Simulation summary

Formula, Case, Theory, Remark, Result
amorphous In-Ga-Zn-O (In:Ga:Zn = 4:1:1), "In atom (neighbours O at 2.02, 2.03, 2.03 and 2.14 Å; nearest metal In at 3.35 Å; 3.93 Å from the defect) at an O vacancy holding one H (charge 0; as H on metal; the missing O was bonded to 3 In; nearest metals Ga at 2.0 Å, In at 2.3 Å, In at 2.3 Å, In at 2.6 Å and In at 3.7 Å)", LAK on r2SCAN geometries, not checked against measurements; a learned potential made the glass; the structure isn't a minimum in HSE06; it may ionize in a larger cell; the isotropic part lacks core polarization; this form is never the stable one in HSE06, isotropic hyperfine constant A_iso of ¹¹⁵In 89.0 MHz; ¹¹⁵In HFCC (smallest-magnitude principal component) 84.0 MHz; ¹¹⁵In hyperfine coupling tensor principal component (intermediate in magnitude) 84.0 MHz; principal value of A(¹¹⁵In) with the largest magnitude 100 MHz
amorphous In-Ga-Zn-O (In:Ga:Zn = 1:2:1), "In atom (neighbours O at 2.00, 2.07, 2.16, 2.18 and 2.46 Å; nearest metal Ga at 3.09 Å; 5.09 Å from the defect) at an O vacancy holding one H (charge 0; as H on metal; the missing O was bonded to 2 In and 1 Ga; nearest metals Ga at 2.0 Å, In at 2.1 Å, In at 2.2 Å, In at 3.2 Å and Zn at 3.3 Å)", r2SCAN, not checked against measurements; a learned potential made the glass; it may ionize in a larger cell; this method's Ga and In couplings were 30 to 70% too small in two measured radicals; the isotropic part lacks core polarization; this form is never the stable one in HSE06, isotropic hyperfine constant A_iso of ¹¹⁵In 139 MHz; ¹¹⁵In HFCC (smallest-magnitude principal component) 136 MHz; ¹¹⁵In hyperfine coupling tensor principal component (intermediate in magnitude) 137 MHz; principal value of A(¹¹⁵In) with the largest magnitude 143 MHz
"InGaZnO4 (amorphous, low density, 5.53 g/cm³)", metal with the most spin at an O vacancy holding one H (charge 0; with one electron trapped on metals), LAK on r2SCAN geometries, not checked against measurements; a learned potential made the glass; the isotropic part lacks core polarization; such forms are almost never the stable ones; most sites may ionize in a larger cell; some sites aren't minima in HSE06, "isotropic ¹¹⁵In hyperfine coupling (mean over the 3 sites where it's bonded to 4 O and 1 H) 4370 MHz; a_iso(¹¹⁵In), mean of 3 sites with 5 O bonded 3717 MHz"
amorphous oxide of In and Ga in the atomic ratio 1:2, "In atom (neighbours O at 2.06, 2.10, 2.14, 2.18 and 2.28 Å; nearest metal Ga at 3.06 Å; 3.8 Å from the defect) at an O vacancy holding one H (charge 0; as H on metal; the missing O was bonded to 4 In; nearest metals In at 2.0 Å, In at 2.3 Å, In at 2.4 Å, Ga at 3.4 Å and Ga at 3.6 Å)", r2SCAN, not checked against measurements; a learned potential made the glass; it may ionize in a larger cell; this method's Ga and In couplings were 30 to 70% too small in two measured radicals; the isotropic part lacks core polarization; this form is never the stable one in HSE06, isotropic hyperfine constant A_iso of ¹¹⁵In 365 MHz; ¹¹⁵In HFCC (smallest-magnitude principal component) 364 MHz; ¹¹⁵In hyperfine coupling tensor principal component (intermediate in magnitude) 364 MHz; principal value of A(¹¹⁵In) with the largest magnitude 366 MHz
amorphous oxide of In and Zn in the atomic ratio 5:1, "In atom (neighbours O at 2.03, 2.08, 2.10, 2.13 and 2.23 Å; nearest metal In at 3.26 Å; 2.76 Å from the defect) at interstitial H (charge 0; as H on metal; nearest metals Zn at 1.8 Å, In at 2.2 Å, In at 2.8 Å, In at 3.0 Å and Zn at 3.1 Å)", r2SCAN, a learned potential made the glass; the structure isn't a minimum in HSE06; this method's Ga and In couplings were 30 to 70% too small in two measured radicals; the isotropic part lacks core polarization; this form is never the stable one in HSE06, isotropic hyperfine constant A_iso of ¹¹⁵In -44.0 MHz; ¹¹⁵In HFCC (smallest-magnitude principal component) -43.3 MHz; ¹¹⁵In hyperfine coupling tensor principal component (intermediate in magnitude) -44.1 MHz; principal value of A(¹¹⁵In) with the largest magnitude -44.6 MHz
amorphous oxide of In and Ga in the atomic ratio 1:1, "In atom (neighbours O at 2.02, 2.05, 2.09 and 2.18 Å; nearest metal Ga at 3.10 Å; 2.2 Å from the defect) at an O vacancy with one H 3.1 Å away (charge 0; as H on metal; the missing O was bonded to 1 In and 2 Ga; the metals nearest to the vacant site are Ga at 1.9 Å, Ga at 2.2 Å, In at 2.2 Å, Ga at 2.6 Å and Ga at 3.5 Å)", HSE06 on r2SCAN geometries, not checked against measurements; a learned potential made the glass; it may ionize in a larger cell; this method's Ga and In couplings were 30 to 70% too small in two measured radicals; the isotropic part lacks core polarization; this form is never the stable one in HSE06, isotropic hyperfine constant A_iso of ¹¹⁵In 554 MHz; ¹¹⁵In HFCC (smallest-magnitude principal component) 531 MHz; ¹¹⁵In hyperfine coupling tensor principal component (intermediate in magnitude) 532 MHz; principal value of A(¹¹⁵In) with the largest magnitude 599 MHz
a-In2O3, "In atom (neighbours O at 2.04, 2.10, 2.10 and 2.32 Å; nearest metal In at 3.16 Å; 1.62 Å from the defect) at an O vacancy with one H 3.3 Å away (charge 0; as H on metal; the missing O was bonded to 3 In; the metals nearest to the vacant site are In at 1.6 Å, In at 2.1 Å, In at 2.4 Å, In at 3.1 Å and In at 3.8 Å)", r2SCAN, not checked against measurements; a learned potential made the glass; this method's Ga and In couplings were 30 to 70% too small in two measured radicals; the isotropic part lacks core polarization; this form is never the stable one in HSE06, isotropic hyperfine constant A_iso of ¹¹⁵In 1273 MHz; ¹¹⁵In HFCC (smallest-magnitude principal component) 1222 MHz; ¹¹⁵In hyperfine coupling tensor principal component (intermediate in magnitude) 1228 MHz; principal value of A(¹¹⁵In) with the largest magnitude 1368 MHz
amorphous In-Ga-Zn-O (In:Ga:Zn = 3:1:1), "In atom (neighbours O at 2.13, 2.16, 2.19, 2.20, 2.22 and 2.53 Å; nearest metal Zn at 3.24 Å; 5.16 Å from the defect) at an O vacancy holding one H (charge 0; as H on metal; the missing O was bonded to 2 In and 1 Zn; nearest metals In at 1.9 Å, Zn at 2.0 Å, In at 2.5 Å, Ga at 3.3 Å and In at 3.5 Å)", LAK on r2SCAN geometries, not checked against measurements; a learned potential made the glass; it may ionize in a larger cell; the isotropic part lacks core polarization; this form is never the stable one in HSE06, isotropic hyperfine constant A_iso of ¹¹⁵In 115 MHz; ¹¹⁵In HFCC (smallest-magnitude principal component) 112 MHz; ¹¹⁵In hyperfine coupling tensor principal component (intermediate in magnitude) 113 MHz; principal value of A(¹¹⁵In) with the largest magnitude 120 MHz